First-principles data

Q: What does B2GP-PLYP-D3(BJ)//ωB97X-D3(BJ) give for the gas-phase dissociative ionization e⁻ + PO(OH)2 → PO(OH)⁺ + OH + 2 e⁻ (remark: not checked against measurements)?
A: The thermochemical threshold energy at 0 K is 13.28 eV.

Q: What does PBE0-D3(BJ) give for the gas-phase reaction ReO3(OiPr) → ReO3(OH) + propene (remark: not checked against measurements)?
A: The reaction enthalpy at 298 K is 92.1 kJ/mol and the reaction entropy at 298 K and 1 bar is 179 J/(mol K).

Q: What does B2GP-PLYP-D3(BJ)//ωB97X-D3(BJ) give for gaseous Te(SH)2 (name: bis(sulfanyl)tellurium) (remark: not checked against measurements)?
A: The vertical ionization energy is 8.75 eV, the adiabatic ionization energy is 8.24 eV, the adiabatic electron affinity is 1.42 eV and the anion vertical detachment energy is 2.56 eV.

Task: estimate the transition-state theory on optB88-vdW//r2SCAN+rVV10 result for HfCl4 adsorbed on a full inhibitor layer of butylamine (bound by BuNH2 → C4H11N*; 1.7 per nm²), less one molecule per cell, on amorphous Si$_{3}$N$_{4}$ film surface with NH$_{2}$ and NH site densities of 4.3 and 4.3 nm⁻², respectively (1.16 nm² cell, gas at 10 Pa) (remark: not checked against measurements; one patch of a glass that a learned potential made; the slab has a lower form; with estimated vibrations).
Answer: log10 of the equilibrium fractional coverage by the intact molecule, ignoring reactions (250 °C) 0.0

Q: What does HSE06 (partly with r2SCAN force constants) + T-matrix and Boltzmann transport give for a substitutional Ca atom (Ca$_{C}$) in cubic diamond (C) (charge -1, 1 unpaired electron, no free-carrier scattering, 1e20 defects/cm³) (remark: the same calculation in r2SCAN missed its lab check on dopants that give free carriers; leaves out scattering by the defect's spin or reorientation; from a small supercell, whose images affect the defect strongly)?
A: The lattice thermal conductivity at 200 K is 763 W/(m K), the lattice thermal conductivity at 400 K is 455 W/(m K) and the lattice thermal conductivity at 600 K is 408 W/(m K).

Task: estimate the r2SCAN-D4//ωB97X-D3(BJ) result for gaseous SiH2(iPr) (name: dihydrido(isopropyl)silicon) (remark: not checked against measurements).
Answer: vertical ionization energy 8.13 eV, adiabatic ionization energy 7.04 eV, vertical electron affinity 0.60 eV and anion vertical detachment energy 1.58 eV

Task: estimate the LAK on r2SCAN geometries result for an O atom (bonded to 1 In and 3 Zn; 3.30 Å from the defect) at interstitial H (charge -1; as a hydroxyl; nearest metals Ga at 2.4 Å, Zn at 2.6 Å, In at 2.8 Å, Ga at 3.1 Å and Zn at 3.3 Å) in amorphous InGaZnO$_{4}$ (remark: such values missed their lab check; a learned potential made the glass; metals trap two of the electrons, and in HSE06 such forms are almost never as stable as charge +1; includes a lasting rearrangement of the glass).
Answer: quadrupole coupling C_Q of ¹⁷O -1.60 MHz

Task: estimate the transition-state theory on RPBE//r2SCAN+rVV10 result for the etch step (*Si)Si(OH)3 + H2O(g) → *SiH + Si(OH)4(g) (H2O breaking the last Si-Si back bond; once the site has reacted with 2 H2O) on (2×1)-reconstructed Si(100) carrying one H on every dimer atom (1.18 nm² cell) (remark: r2SCAN+rVV10 missed its lab check on barriers; a higher saddle may lie on the way).
Answer: log10 of the rate of crossing the barrier in s⁻¹ (from the gas at 1 Torr, per free site, 25 °C) -21.0, log10 of the rate of crossing the barrier in s⁻¹ (from the gas at 1 Torr, per free site, 250 °C) -11.2 and log10 of the rate of crossing the barrier in s⁻¹ (from the gas at 1 Torr, per free site, 600 °C) -5.9

Task: estimate the DFT (r2SCAN) result for an O atom (bonded to 3 In and 1 Zn; 2.42 Å from the defect) at interstitial H (charge +1; as a hydroxyl; nearest metals Zn at 2.4 Å, Zn at 2.6 Å, In at 2.7 Å, In at 2.7 Å and In at 2.8 Å) in a-In–Ga–Zn–O with cation ratio In:Ga:Zn = 2:2:1 (remark: not checked against measurements; a learned potential made the glass; without the cell's charged background, about 0.2 eV higher per unit of positive charge; with the core hole its sign may differ).
Answer: initial-state O 1s binding-energy shift (relative to its element's mean in the defect-free film) -0.48 eV and initial-state O 1s binding-energy shift (relative to the same atom without the defect) 0.16 eV

Q: What does hybrid DFT (HSE06) give for carbon substituting for oxygen near the interface of amorphous Al$_{2}$O$_{3}$ on amorphous InGaZnO$_{4}$ (1.2 Å into the amorphous InGaZnO4 from interface 1) (remark: one site in one model; one charge is only metastable; includes a wider rearrangement of the stack; its depth differs with its charge; this method missed its lab check)?
A: The transition level above valence band of amorphous InGaZnO4 (0/-1) is 4.31 eV and the transition level above valence band of amorphous InGaZnO4 (0/-2) is 4.02 eV.

Task: estimate the PBE0-D3(BJ)//ωB97X-D3(BJ) result for gaseous P(CF3) (name: (trifluoromethyl)phosphorus) (remark: the singlet is spin-contaminated, so the true gap is probably about twice this).
Answer: electronic energy of the singlet relative to the triplet 0.34 eV

Task: estimate the DFT (r2SCAN) result for 4H-SiC:P (P63mc, 1.56% of Si sites, [P] = 7.6×10²⁰ cm⁻³) (periodic array of neutral dopants, site beside 4 C (quasi-cubic), at the undoped r2SCAN lattice, site symmetry 3m, no spin-orbit coupling) (remark: not checked against measurements; another form is close in energy, and other methods may prefer it).
Answer: dopant scattering potential for electrons (rms matrix element times cell volume, between states 1.18 Å⁻¹ apart and 0.00 eV from the band edge) 18 eV Å³

Q: What does PBEsol on rescaled r2SCAN geometries give for a self-supporting film (orientation (001), thickness 1.07 nm) of TiSi$_{2}$ in #70 (with a the shortest axis and c the longest, 5 atomic layers, with 5.1 O atoms/nm² adsorbed in an ordered layer on the top face) (remark: this method missed its lab check on elements' work functions)?
A: The work function (mean of the top and bottom faces) is 3.86 eV.

Q: What does transition-state theory on r2SCAN-D4//PBE0-D3(BJ) give for the gas-phase reaction RuCp2 + NH3 → RuCp(NH2) + CpH (remark: not checked against measurements; the saddle lies below the separated products; the barrier from the reactants' complex may be much higher)?
A: The log10 of the rate per molecule in s⁻¹ under 100 Pa of the co-reactant (200 °C) is -21.7, the log10 of the rate per molecule in s⁻¹ under 100 Pa of the co-reactant (300 °C) is -16.1 and the log10 of the rate per molecule in s⁻¹ under 100 Pa of the co-reactant (400 °C) is -12.3.

Q: What does transition-state theory on r2SCAN+rVV10 give for the reaction AcOH → OAc* + H* (by O-H scission; AcOH = acetic acid) on amorphous Ta2O5 with 4.7 OH per nm² (1.27 nm² cell, gas at 10 Pa) (remark: this method missed its lab check on sticking probabilities; one patch of a glass that a learned potential made; the slab has a lower form; with estimated vibrations)?
A: The log10 of the prefactor of the reaction from the adsorbed state in s⁻¹ (250 °C) is 12.4 and the log10 of the rate constant of the reaction from the adsorbed state in s⁻¹ (250 °C) is 9.2.

Q: What does HSE06 on r2SCAN geometries give for a Zn atom (neighbours O at 2.00, 2.02, 2.03 and 2.07 Å; H at 1.69 Å; nearest metal In at 3.03 Å; 1.69 Å from the defect) at interstitial H (charge 0; as H on metal; nearest metals Zn at 1.7 Å, Zn at 1.8 Å, Zn at 2.9 Å, In at 3.1 Å and Zn at 3.2 Å) in a-In-Zn-O (cation ratio In:Zn = 1:2) (remark: a learned potential made the glass; the isotropic part lacks core polarization; this form is never the stable one in HSE06)?
A: The isotropic ⁶⁷Zn hyperfine coupling is -59.3 MHz, the principal ⁶⁷Zn hyperfine value (smallest in size) is -44.8 MHz, the principal ⁶⁷Zn hyperfine value (middle in size) is -54.1 MHz and the principal ⁶⁷Zn hyperfine value (largest in size) is -79.0 MHz.

Q: What does hybrid DFT (HSE06) give for interstitial F in amorphous In-Ga-Zn oxide (In:Ga:Zn = 3:1:2) (at a site where it rests at charge -1 as a fluoride ion, with F bonded to Zn at 2.02 Å, Zn at 2.07 Å, In at 2.31 Å, Fermi level at the conduction band minimum, against ½F2) (remark: a learned potential made the glass; not checked against measurements; one site in one model)?
A: The formation energy (charge -1) is -2.90 eV.

Q: What does RPBE//rev-vdW-DF2 give for the reaction Al(CH3)2ClI* + ScI2* → Al(CH3)ClI* + Sc(CH3)I2* on Al/Sc-terminated Al3Sc(111) (remark: close to its periodic image, so may depend on the cell's size; the barrier may be too low, as DFT didn't follow the whole path; a lower minimum lies just before the saddle; only an estimate, as no saddle converged)?
A: The activation barrier from the separately adsorbed reactants is 1.18 eV.

Q: What does r2SCAN+rVV10 give for single Nb atom on unsupported single-vacancy (SV) graphene, one C removed and the 3 vacancy-edge atoms exchanged for N (at the transition state for passing through) (remark: the saddle is unconfirmed)?
A: The deformation energy of the sheet is 3.59 eV.

Q: What does harmonic transition-state theory on optB88-vdW//rev-vdW-DF2 give for COOH(a) → CO$_{2}$(a) + H(a) on the Al-terminated (110) face of Al$_{3}$Ta (remark: the same calculation in rev-vdW-DF2 missed its lab check on barriers; further bonds break past the saddle)?
A: The log10 of the forward rate constant in s⁻¹ (200 °C) is 4.4, the log10 of the forward rate constant in s⁻¹ (300 °C) is 5.9, the log10 of the forward rate constant in s⁻¹ (400 °C) is 6.9 and the log10 of the backward rate constant in s⁻¹ (300 °C, per site at unit coverages) is 3.8.

Q: What does DFT (LDA) give for P42/nmc-phase HfO$_{2}$ whose cation sites are 3.12% Sr and whose O sites are 1.56% vacant, the vacancies compensating the dopant (stress-free, one quasi-random Hf31SrO63 cell) (remark: not checked against measurements; the tetragonal cell is distorted, and is tetragonal only on average)?
A: The mean optical permittivity is 5.10.

Q: What does r2SCAN-D4//ωB97X-D3(BJ) give for the electron-induced loss of a singly charged oxygen cation from gas-phase TiOBr$_{2}$ leaving neutral TiBr$_{2}$ and 2 free electrons (remark: not checked against measurements)?
A: The thermochemical threshold energy at 0 K is 20.51 eV.

Task: estimate the transition-state theory on rev-vdW-DF2//r2SCAN+rVV10 result for the reaction AlMe2(OiPr) → AlMe2* + OiPr* (AlMe2(OiPr) = isopropoxodimethylaluminium) on bare copper(111) (0.88 nm² cell, gas at 10 Pa) (remark: this method missed its lab check on sticking probabilities; the product can fall back, so it assumes a further step that takes 1 s; with estimated vibrations).
Answer: log10 of the net rate per site in s⁻¹, ignoring competing reactions (150 °C) -9.4, log10 of the net rate per site in s⁻¹, ignoring competing reactions (250 °C) -10.4, log10 of the net rate per site in s⁻¹, ignoring competing reactions (350 °C) -11.1 and log10 of the net rate per site in s⁻¹, ignoring competing reactions (450 °C) -11.5

Task: estimate the harmonic transition-state theory on r2SCAN+rVV10//rev-vdW-DF2 result for the reaction cyclo[CH(O)CHCHCHCHCH]* → cyclo[CCHCH(O)CHCHCH]* + H* on Ru(10-15) (remark: the same calculation in rev-vdW-DF2 missed its lab check on barriers).
Answer: log10 of the forward rate constant in s⁻¹ (200 °C) 8.2, log10 of the forward rate constant in s⁻¹ (300 °C) 9.1, log10 of the forward rate constant in s⁻¹ (400 °C) 9.7 and log10 of the backward rate constant in s⁻¹ (300 °C, per site at unit coverages) 7.2

Task: estimate the r2SCAN-D4//ωB97X-D3(BJ) result for gaseous RuMeF2⁻ (triplet, anion of: difluoro(methyl)ruthenium) (remark: the singlet is spin-contaminated, so the true gap is probably about twice this).
Answer: electronic energy of the singlet relative to the triplet 0.44 eV

Task: estimate the RPBE//rev-vdW-DF2 result for the elementary step AlH(CH3)2* + RuCl4* → AlH(CH3)2Cl* + RuCl3* on Al-terminated RuAl(100).
Answer: activation barrier from the separately adsorbed reactants 0.71 eV

Task: estimate the B2GP-PLYP-D3(BJ)//ωB97X-D3(BJ) result for the gas-phase DI channel e⁻ + SnCl$_{2}$Br → 2e⁻ + SnClBr⁺ + Cl (remark: not checked against measurements).
Answer: thermochemical threshold energy at 0 K 11.51 eV

Task: estimate the ωB97M-V//r2SCAN+rVV10 result for the reaction Zn* + 2 F* + Hhfac(g) → Zn vacancy + ZnF(hfac)(g) + HF(g) at a top Zn atom (originally bonded to 4 F and 1 O) on surface-fluorinated wurtzite ZnO(10$\bar{1}$0), θ(F) = 11.9 nm⁻² (1.34 nm² cell) (remark: r2SCAN+rVV10 missed its lab check on which materials etch; the surface is metastable, as it has a lower form).
Answer: overall reaction energy per atom removed 2.14 eV

Task: estimate the r2SCAN-D4//ωB97X-D3(BJ) result for the gas-phase reaction Al(CH3CH(CH3)O)(CH3)2 + cyclo[NHSiH2NHSiH2] → Al(cyclo[NSiH2NHSiH2])(CH3)2 + CH3CH(CH3)OH (second reactant: a molecular model of a silazane ring of two Si; surface modeled: silicon nitride) (remark: not checked against measurements; the saddle lies below the separated products; a structure keeps a stray imaginary mode).
Answer: activation enthalpy at 298 K (from separated reactants, singlet path) -49.0 kJ/mol

Q: What does scalar-relativistic MP2 give for an isolated neutral Ti–Sr atom pair (lowest electronic state found, head-on collision, by centre-of-mass energy) (remark: not checked against measurements; less sure, as one determinant describes the pair poorly)?
A: The distance of closest approach (at 1 eV) is 2.578 Å.

Task: estimate the r2SCAN+rVV10//rev-vdW-DF2 result for (CH$_{3}$)$_{3}$CN(a) → CH$_{3}$C(CH$_{2}$)(CH$_{3}$)N(a) + H(a) on the Si-terminated (10$\bar{1}$2) face of TaSi$_{2}$ (remark: the same calculation in rev-vdW-DF2 missed its lab check; the surface itself rearranges).
Answer: activation barrier from the adsorbed reactant 1.63 eV

Q: What does PBE0-D3(BJ)/SMD//B3LYP-D4 give for Si–N bond cleavage by F⁻ in the silicon nitride cluster model Si(NH$_{2}$)$_{2}$F-NHSiH$_{3}$ in aqueous solution (2 further explicit waters, etchant at 1 mol/L, an alternative to the lowest path found, associative path) (remark: this method missed its lab check; ωB97M-V's Si-N barriers are far below those from measured etch rates)?
A: The Gibbs energy barrier at 25 °C (largest rise from the reactants or any minimum reached first) is 75.1 kJ/mol.